{"compound": "clean Ru(0001)", "system": "reaction Co(CO)3(NO) → Co(CO)2(NO)* + CO*, 1.01 nm² cell, gas at 10 Pa", "method": "transition-state theory on rev-vdW-DF2//r²SCAN+rVV10", "remark": "this method missed its lab check on sticking probabilities; the product can fall back, so it assumes a further step that takes 1 s; the saddle may be that of another motion", "log10 of the site-normalized net reaction rate in s⁻¹ at 150 °C, with competing channels neglected": 2.2, "log10 of the site-normalized net reaction rate in s⁻¹ at 250 °C, with competing channels neglected": 2.0, "log10 of the site-normalized net reaction rate in s⁻¹ at 350 °C, with competing channels neglected": 1.9, "log10 of the site-normalized net reaction rate in s⁻¹ at 450 °C, with competing channels neglected": 1.8}
{"compound": "hydroxylated monoclinic ZrO2(-111), with 4.5 bridging OH per nm²", "system": "reaction O-H* + Zr(NMe2)4 → O-Zr(NMe2)3* + HNMe2 (Zr(NMe2)4 = tetrakis(dimethylamido)zirconium) at a full inhibitor layer of acetylacetone (enol) (bound by Hacac + OH* → C5H7O2* + H2O; 3.0 per nm²), 1.33 nm² cell, gas at 10 Pa", "method": "transition-state theory on rev-vdW-DF2//r²SCAN+rVV10", "remark": "not checked against measurements; the inhibitors move aside, over an unknown barrier; with estimated vibrations", "log10 of the site-normalized net reaction rate in s⁻¹ at 150 °C, with competing channels neglected": -36.9, "log10 of the site-normalized net reaction rate in s⁻¹ at 250 °C, with competing channels neglected": -31.2, "log10 of the site-normalized net reaction rate in s⁻¹ at 350 °C, with competing channels neglected": -27.4}
{"compound": "a-HfO2 slab with 6.7 surface OH per nm²", "system": "reaction MoCl5 → MoCl4* + Cl* at a full inhibitor layer of bis(dimethylamino)dimethylsilane (bound by SiMe2(NMe2)2 + H* → SiC4H12N* + C2H7N; 1.7 per nm²), less one molecule per cell,, 1.19 nm² cell, gas at 10 Pa", "method": "transition-state theory on HSE06-D3(BJ)//r²SCAN+rVV10", "remark": "not checked against measurements; from a constrained structure, not a true saddle; in the adsorbed product the ligand only bridges to the surface; its electronic state is in doubt; no saddle was found; one patch of a glass that a learned potential made; the product can fall back, so it assumes a further step that takes 1 s; with estimated vibrations", "log10 of the site-normalized net reaction rate in s⁻¹ at 250 °C, with competing channels neglected": 4.1, "log10 of the site-normalized net reaction rate in s⁻¹ at 400 °C, with competing channels neglected": 3.1, "log10 of the site-normalized net reaction rate in s⁻¹ at 550 °C, with competing channels neglected": 0.1}
{"compound": "clean Mo(110)", "system": "reaction [C5H14NSi]* + InCp → C5H5* + [C5H14NSi]In* (InCp = (cyclopentadienyl)indium) at a full inhibitor layer of (dimethylamino)trimethylsilane (bound by SiMe3(NMe2) → SiC5H14N* + ½ H2; 2.0 per nm²), 1.54 nm² cell, gas at 10 Pa", "method": "transition-state theory on r²SCAN+rVV10", "remark": "not checked against measurements; from a constrained structure, not a true saddle; the final products' energy is unknown; with estimated vibrations", "log10 of the site-normalized net reaction rate in s⁻¹ at 150 °C, with competing channels neglected": -4.7, "log10 of the site-normalized net reaction rate in s⁻¹ at 250 °C, with competing channels neglected": -3.9, "log10 of the site-normalized net reaction rate in s⁻¹ at 350 °C, with competing channels neglected": -3.3}
{"compound": "clean Pt(111)", "system": "reaction MoO2(acac)2 → MoO(acac)2* + O* (MoO2(acac)2 = bis(acetylacetonato)dioxomolybdenum), 1.67 nm² cell, gas at 10 Pa", "method": "transition-state theory on rev-vdW-DF2//r²SCAN+rVV10", "remark": "this method missed its lab check on sticking probabilities; a higher saddle may lie on the way; an unconfirmed saddle; its electronic state is in doubt; the product can fall back, so it assumes a further step that takes 1 s; with estimated vibrations", "log10 of the site-normalized net reaction rate in s⁻¹ at 150 °C, with competing channels neglected": -4.1, "log10 of the site-normalized net reaction rate in s⁻¹ at 250 °C, with competing channels neglected": -5.3, "log10 of the site-normalized net reaction rate in s⁻¹ at 350 °C, with competing channels neglected": -7.3, "log10 of the site-normalized net reaction rate in s⁻¹ at 450 °C, with competing channels neglected": -8.7}
{"compound": "bare W(110)", "system": "reaction Zr(NMe2)4 → Zr(NMe2)3* + NMe2* (Zr(NMe2)4 = tetrakis(dimethylamido)zirconium) at a full inhibitor layer of aniline (bound by aniline → C6H6N* + ½ H2; 2.7 per nm²), 1.48 nm² cell, gas at 10 Pa", "method": "transition-state theory on optB88-vdW//r²SCAN+rVV10", "remark": "not checked against measurements; an unconfirmed saddle; the product can fall back, so it assumes a further step that takes 1 s; with estimated vibrations", "log10 of the site-normalized net reaction rate in s⁻¹ at 150 °C, with competing channels neglected": -18.6, "log10 of the site-normalized net reaction rate in s⁻¹ at 250 °C, with competing channels neglected": -16.4, "log10 of the site-normalized net reaction rate in s⁻¹ at 350 °C, with competing channels neglected": -16.1}
{"compound": "clean Co(0001)", "system": "reaction [C6H5N]H* + CoCp(CO)2 → [C6H5N]Co(CO)2* + CpH (CoCp(CO)2 = dicarbonyl(cyclopentadienyl)cobalt) at a full inhibitor layer of aniline (bound by aniline → C6H6N* + ½ H2; 2.0 per nm²), 1.47 nm² cell, gas at 10 Pa", "method": "transition-state theory on r²SCAN+rVV10", "remark": "not checked against measurements; with estimated vibrations", "log10 of the site-normalized net reaction rate in s⁻¹ at 150 °C, with competing channels neglected": -3.4, "log10 of the site-normalized net reaction rate in s⁻¹ at 250 °C, with competing channels neglected": -3.1, "log10 of the site-normalized net reaction rate in s⁻¹ at 350 °C, with competing channels neglected": -2.8}
{"compound": "bare amorphous Al2O3", "system": "reaction SiMe3(NMe2) → SiC4H12N* + CH3* (SiMe3(NMe2) = (dimethylamino)trimethylsilane), 1.11 nm² cell, gas at 10 Pa", "method": "transition-state theory on rev-vdW-DF2//r²SCAN+rVV10", "remark": "this method missed its lab check on sticking probabilities; one patch of a glass that a learned potential made; the product can fall back, so it assumes a further step that takes 1 s", "log10 of the site-normalized net reaction rate in s⁻¹ at 150 °C, with competing channels neglected": -0.1, "log10 of the site-normalized net reaction rate in s⁻¹ at 250 °C, with competing channels neglected": 2.1, "log10 of the site-normalized net reaction rate in s⁻¹ at 350 °C, with competing channels neglected": 1.6, "log10 of the site-normalized net reaction rate in s⁻¹ at 450 °C, with competing channels neglected": -0.6}
{"compound": "clean Cu(111)", "system": "reaction C2F3O2* → C2F3O* + O* at a full inhibitor layer of CF3COOH (bound by CF3COOH → C2O2F3* + ½ H2; 6.1 per nm²), 1.48 nm² cell", "method": "transition-state theory on r²SCAN+rVV10", "remark": "this method missed its lab check on layers' densities and losses; faster ways of decomposing weren't searched; other bonds change too; the product can fall back, so it assumes a further step that takes 1 s; the products may lie far above their lowest places; with estimated vibrations", "log10 of the site-normalized net reaction rate in s⁻¹ at 150 °C, with competing channels neglected": -21.5, "log10 of the site-normalized net reaction rate in s⁻¹ at 250 °C, with competing channels neglected": -17.5, "log10 of the site-normalized net reaction rate in s⁻¹ at 350 °C, with competing channels neglected": -14.7, "log10 of the site-normalized net reaction rate in s⁻¹ at 450 °C, with competing channels neglected": -12.7}
{"compound": "amorphous SiO2 with 4.1 OH per nm²", "system": "reaction O-H* + CoCp(CO)2 → O-Co(CO)2* + CpH (CoCp(CO)2 = dicarbonyl(cyclopentadienyl)cobalt) at a full inhibitor layer of acetic acid (bound by AcOH + OH* → C2H3O2* + H2O; 3.4 per nm²), 1.45 nm² cell, gas at 10 Pa", "method": "transition-state theory on ωB97M-V//r²SCAN+rVV10", "remark": "not checked against measurements; from a constrained structure, not a true saddle; one patch of a glass that a learned potential made; the slab has a lower form; with estimated vibrations", "log10 of the site-normalized net reaction rate in s⁻¹ at 150 °C, with competing channels neglected": -29.3, "log10 of the site-normalized net reaction rate in s⁻¹ at 250 °C, with competing channels neglected": -23.8, "log10 of the site-normalized net reaction rate in s⁻¹ at 350 °C, with competing channels neglected": -20.0}
{"compound": "Ge(100)-2×1:H, with a single H on every dimer atom", "system": "reaction Ru(tmm)(CO)3 → Ru(tmm)(CO)2* + CO (Ru(tmm)(CO)3 = tricarbonyl(trimethylenemethane)ruthenium), 1.28 nm² cell, gas at 10 Pa", "method": "transition-state theory on rev-vdW-DF2//r²SCAN+rVV10", "remark": "this method missed its lab check on sticking probabilities; with estimated vibrations", "log10 of the site-normalized net reaction rate in s⁻¹ at 150 °C, with competing channels neglected": -14.3, "log10 of the site-normalized net reaction rate in s⁻¹ at 250 °C, with competing channels neglected": -11.4, "log10 of the site-normalized net reaction rate in s⁻¹ at 350 °C, with competing channels neglected": -9.4, "log10 of the site-normalized net reaction rate in s⁻¹ at 450 °C, with competing channels neglected": -8.0}
{"compound": "amorphous TiO2 with 4.1 OH per nm², carrying the product of O-H* + Ru(EtCp)(NC4H4) → O-Ru(EtCp)* + pyrrole", "system": "reaction Ru(EtCp)* + H2 → RuH* + EtCpH, 1.46 nm² cell, gas at 10 Pa", "method": "transition-state theory on r²SCAN+rVV10", "remark": "not checked against measurements; from a constrained structure, not a true saddle; one patch of a glass that a learned potential made; with estimated vibrations", "log10 of the site-normalized net reaction rate in s⁻¹ at 150 °C, with competing channels neglected": -14.4, "log10 of the site-normalized net reaction rate in s⁻¹ at 250 °C, with competing channels neglected": -10.2, "log10 of the site-normalized net reaction rate in s⁻¹ at 350 °C, with competing channels neglected": -7.7, "log10 of the site-normalized net reaction rate in s⁻¹ at 450 °C, with competing channels neglected": -6.0}
{"compound": "TiN (100), bare", "system": "reaction Mo(cht)(CO)3 → Mo(cht)(CO)2* + CO* (and then CO leaves to the gas; Mo(cht)(CO)3 = tricarbonyl(cycloheptatriene)molybdenum) at a full inhibitor layer of bis(dimethylamino)dimethylsilane (bound by SiMe2(NMe2)2 → SiC4H12N* + C2H6N*; 1.1 per nm²), less one molecule per cell,, 1.78 nm² cell, gas at 10 Pa", "method": "transition-state theory on r²SCAN+rVV10", "remark": "not checked against measurements; a spectator ligand has slipped on or left its metal; with estimated vibrations", "log10 of the site-normalized net reaction rate in s⁻¹ at 150 °C, with competing channels neglected": 4.0, "log10 of the site-normalized net reaction rate in s⁻¹ at 250 °C, with competing channels neglected": 4.1, "log10 of the site-normalized net reaction rate in s⁻¹ at 350 °C, with competing channels neglected": 4.1}
{"compound": "H-terminated 4H-SiC(0001) (one H per surface Si atom)", "system": "reaction Si-H* + Ru(PhEt)(Et-chd) → Si-Ru(Et-chd)(PhEt·H)* (Ru(PhEt)(Et-chd) = (1-ethyl-1,4-cyclohexadiene)(ethylbenzene)ruthenium), 0.98 nm² cell, gas at 10 Pa", "method": "transition-state theory on HSE06-D3(BJ)//r²SCAN+rVV10", "remark": "r2SCAN+rVV10 missed its lab check on sticking probabilities; a higher saddle may lie on the way; a lower path may exist; crowded by its periodic images; on the hexagonally stacked one of this polytype's two terraces; the product can fall back, so it assumes a further step that takes 1 s; with estimated vibrations", "log10 of the site-normalized net reaction rate in s⁻¹ at 150 °C, with competing channels neglected": -31.0, "log10 of the site-normalized net reaction rate in s⁻¹ at 250 °C, with competing channels neglected": -27.6, "log10 of the site-normalized net reaction rate in s⁻¹ at 350 °C, with competing channels neglected": -25.3, "log10 of the site-normalized net reaction rate in s⁻¹ at 450 °C, with competing channels neglected": -23.6}
{"compound": "AlN(0001), with NH2 on three in four of the top Al atoms and NH3 on the rest, carrying the product of Mo(PhEt)2 → Mo(PhEt)* + PhEt", "system": "reaction Mo(PhEt)* + H2 → MoH(PhEt·H)*, 1.00 nm² cell, gas at 10 Pa", "method": "transition-state theory on r²SCAN+rVV10", "remark": "not checked against measurements; a higher saddle may lie on the way; a lower path may exist; its electronic state is in doubt; the adsorbed and transition states count from slightly different forms of the surface; the path runs on past a lower product; the polar slab has an unscreened field; the precursor's own reaction is doubtful; the product can fall back, so it assumes a further step that takes 1 s; the reference surface relaxed to a lower form; with estimated vibrations", "log10 of the site-normalized net reaction rate in s⁻¹ at 150 °C, with competing channels neglected": -18.0, "log10 of the site-normalized net reaction rate in s⁻¹ at 250 °C, with competing channels neglected": -16.5, "log10 of the site-normalized net reaction rate in s⁻¹ at 350 °C, with competing channels neglected": -15.5, "log10 of the site-normalized net reaction rate in s⁻¹ at 450 °C, with competing channels neglected": -14.7}
{"compound": "a-Si3N4 with 4.3 NH2/nm² and 4.3 NH/nm²", "system": "reaction N-H* + Ir(acac)3 → N-Ir(acac)2* + Hacac (Ir(acac)3 = tris(acetylacetonato)iridium), 2.33 nm² cell, gas at 10 Pa", "method": "transition-state theory on optB88-vdW//r²SCAN+rVV10", "remark": "r2SCAN+rVV10 missed its lab check on sticking probabilities; its edge-sharing tetrahedra may be unusually reactive; one patch of a glass that a learned potential made; the slab has a lower form", "log10 of the site-normalized net reaction rate in s⁻¹ at 150 °C, with competing channels neglected": -9.7, "log10 of the site-normalized net reaction rate in s⁻¹ at 250 °C, with competing channels neglected": -8.5, "log10 of the site-normalized net reaction rate in s⁻¹ at 350 °C, with competing channels neglected": -7.6, "log10 of the site-normalized net reaction rate in s⁻¹ at 450 °C, with competing channels neglected": -7.0}
{"compound": "hydroxylated (0001) surface of hexagonal La2O3 with 10.0 OH groups per nm²", "system": "reaction MoCl5 → MoCl4* + Cl* at a full inhibitor layer of butanethiol (bound by BuSH + OH* → C4H9S* + H2O; 5.8 per nm²), 1.20 nm² cell, gas at 10 Pa", "method": "transition-state theory on optB88-vdW//r²SCAN+rVV10", "remark": "not checked against measurements; a structure isn't fully relaxed; a surface atom is drawn up, over an unknown barrier; from a constrained structure, not a true saddle; the final products' energy is unknown; the slab has a lower form; the surface has many forms, and lower ones may exist; with estimated vibrations", "log10 of the site-normalized net reaction rate in s⁻¹ at 250 °C, with competing channels neglected": -33.1, "log10 of the site-normalized net reaction rate in s⁻¹ at 400 °C, with competing channels neglected": -26.1, "log10 of the site-normalized net reaction rate in s⁻¹ at 550 °C, with competing channels neglected": -21.6}
{"compound": "H-terminated Si0.5Ge0.5(100)-(2×1) (one H per dimer atom)", "system": "reaction MoOCl4 → MoOCl3* + Cl* (opening one of the surface's Si-Ge bonds), 1.22 nm² cell, gas at 10 Pa", "method": "transition-state theory on HSE06-D3(BJ)//r²SCAN+rVV10", "remark": "r2SCAN+rVV10 missed its lab check on sticking probabilities; a lower path may exist; a spin crossing wasn't calculated; a structure isn't fully relaxed; an electron probably moves on adsorption; its electronic state is in doubt; one random arrangement of the alloy; other bonds change too; the product can fall back, so it assumes a further step that takes 1 s; with estimated vibrations", "log10 of the site-normalized net reaction rate in s⁻¹ at 150 °C, with competing channels neglected": 0.1, "log10 of the site-normalized net reaction rate in s⁻¹ at 250 °C, with competing channels neglected": -2.5, "log10 of the site-normalized net reaction rate in s⁻¹ at 350 °C, with competing channels neglected": -4.3, "log10 of the site-normalized net reaction rate in s⁻¹ at 450 °C, with competing channels neglected": -5.6}
{"compound": "amorphous WO3 with 4.1 OH per nm² (a model of tungsten's native oxide), carrying the product of O-H* + RuCpEt(CO)2 → O-Ru(C5H5)(CO)2* + C2H6", "system": "reaction Ru(C5H5)(CO)2* + H2 → RuH(CO)2* + CpH, 1.46 nm² cell, gas at 10 Pa", "method": "transition-state theory on ωB97M-V//r²SCAN+rVV10", "remark": "not checked against measurements; a lower path may exist; one patch of a glass that a learned potential made; other bonds change too; the precursor's own reaction is doubtful", "log10 of the site-normalized net reaction rate in s⁻¹ at 150 °C, with competing channels neglected": -14.8, "log10 of the site-normalized net reaction rate in s⁻¹ at 250 °C, with competing channels neglected": -11.0, "log10 of the site-normalized net reaction rate in s⁻¹ at 350 °C, with competing channels neglected": -8.4, "log10 of the site-normalized net reaction rate in s⁻¹ at 450 °C, with competing channels neglected": -6.5}
{"compound": "wurtzite CoO(0001) with 5.7 bridging OH per nm² (a model of cobalt's native oxide)", "system": "reaction O-H* + Hf(NO3)4 → O-Hf(NO3)3* + HNO3, 1.40 nm² cell, gas at 10 Pa", "method": "transition-state theory on rev-vdW-DF2//r²SCAN+rVV10", "remark": "this method missed its lab check on sticking probabilities; a lower path may exist; includes a rearrangement of the surface; the adsorbed molecule has a nearly broken bond; this method nearly closes the oxide's gap; with estimated vibrations", "log10 of the site-normalized net reaction rate in s⁻¹ at 150 °C, with competing channels neglected": -2.9, "log10 of the site-normalized net reaction rate in s⁻¹ at 250 °C, with competing channels neglected": -0.2, "log10 of the site-normalized net reaction rate in s⁻¹ at 350 °C, with competing channels neglected": 1.6, "log10 of the site-normalized net reaction rate in s⁻¹ at 450 °C, with competing channels neglected": 2.9}
{"compound": "clean Ir(111)", "system": "reaction MoO2Cl2 → MoO2Cl* + Cl* at a full inhibitor layer of (dimethylamino)trimethylsilane (bound by SiMe3(NMe2) → SiC5H14N* + ½ H2; 1.9 per nm²), less one molecule per cell,, 1.59 nm² cell, gas at 10 Pa", "method": "transition-state theory on rev-vdW-DF2//r²SCAN+rVV10", "remark": "not checked against measurements; the product can fall back, so it assumes a further step that takes 1 s; with estimated vibrations", "log10 of the site-normalized net reaction rate in s⁻¹ at 250 °C, with competing channels neglected": 1.3, "log10 of the site-normalized net reaction rate in s⁻¹ at 400 °C, with competing channels neglected": 1.1, "log10 of the site-normalized net reaction rate in s⁻¹ at 550 °C, with competing channels neglected": -0.7}
{"compound": "amorphous MoO3 with an OH density of 4.1 nm⁻², as a model of native Mo oxide", "system": "reaction O-H* + Ru(EtCp)2 → O-Ru(EtCp)* + EtCpH (Ru(EtCp)2 = bis(ethylcyclopentadienyl)ruthenium) at a full inhibitor layer of 3-hexyne (bound by hexyne + H* → C6H11*; 2.7 per nm²), less one molecule per cell,, 1.46 nm² cell, gas at 10 Pa", "method": "transition-state theory on optB88-vdW//r²SCAN+rVV10", "remark": "not checked against measurements; an unconfirmed saddle; one patch of a glass that a learned potential made; the separated products may be too high; with estimated vibrations", "log10 of the site-normalized net reaction rate in s⁻¹ at 150 °C, with competing channels neglected": -11.7, "log10 of the site-normalized net reaction rate in s⁻¹ at 250 °C, with competing channels neglected": -9.7, "log10 of the site-normalized net reaction rate in s⁻¹ at 350 °C, with competing channels neglected": -8.3}
{"compound": "(OH + H)/Si(100)-(2×1) (1 OH and 1 H per dimer, all OH on the same side of the row)", "system": "reaction O-[C3H9Si]* + HfCl4 → O-HfCl3* + [C3H9Si]Cl at a full inhibitor layer of (dimethylamino)trimethylsilane (bound by SiMe3(NMe2) + H* → SiC3H9* + C2H7N; 3.4 per nm²), less one molecule per cell,, 1.18 nm² cell, gas at 10 Pa", "method": "transition-state theory on HSE06-D3(BJ)//r²SCAN+rVV10", "remark": "not checked against measurements; with estimated vibrations", "log10 of the site-normalized net reaction rate in s⁻¹ at 150 °C, with competing channels neglected": -14.1, "log10 of the site-normalized net reaction rate in s⁻¹ at 250 °C, with competing channels neglected": -11.5, "log10 of the site-normalized net reaction rate in s⁻¹ at 350 °C, with competing channels neglected": -9.9}
{"compound": "disordered RuO2 layer on Ru(0001), with 3.8 OH per nm² (a model of ruthenium's native oxide), carrying the product of O-H* + Ru(tmm)(CO)3 → O-Ru(CO)3(tmm·H)*", "system": "reaction Ru(CO)3(tmm·H)* + H2 → RuH(CO)3(tmm·H)* + H* (with that H on an atom that held the fragment), 1.57 nm² cell, gas at 10 Pa", "method": "transition-state theory on optB88-vdW//r²SCAN+rVV10", "remark": "not checked against measurements; its electronic state is in doubt; one patch of a glass that a learned potential made; the product can fall back, so it assumes a further step that takes 1 s; the reference surface relaxed to a lower form; with estimated vibrations", "log10 of the site-normalized net reaction rate in s⁻¹ at 150 °C, with competing channels neglected": -17.4, "log10 of the site-normalized net reaction rate in s⁻¹ at 250 °C, with competing channels neglected": -16.2, "log10 of the site-normalized net reaction rate in s⁻¹ at 350 °C, with competing channels neglected": -15.4, "log10 of the site-normalized net reaction rate in s⁻¹ at 450 °C, with competing channels neglected": -14.8}